Crystal; Symmetry; System; Method; ΔE_sub [eV]
Cu2HgSnS4; I-42m; Ti substituting for Sn, 1 in 4; HSE06; -2.45